Sb3 Se6 Y1 (P21/c), (001) facet by r2SCAN → surface energy γ 0.18 J/m^2
Na2PbNiO4 (C2/c), temperature: 300 by Boltzmann equation in PET-OMat, on a structure that the potential relaxed and DFT didn't → κC/(κP + κC) at 300 K (phonon BTE, ML potential) 17.13 %, relative weight of the four-phonon channel in the scattering of phonons that carry heat, from MLIP-based Boltzmann transport at 300 K 4.3 %, MLIP-BTE mean free path Λ50 at 50% thermal conductivity accumulation at 300 K 67.7 nm, phonon thermal conductivity along a at 300 K from the BTE with MLIP force constants 2.92 W m⁻¹ K⁻¹, lattice contribution to the thermal conductivity along b at 300 K (Boltzmann transport, ML interatomic potential) 3.28 W m⁻¹ K⁻¹, κph ∥ c (300 K, BTE, ML potential) 2.97 W m⁻¹ K⁻¹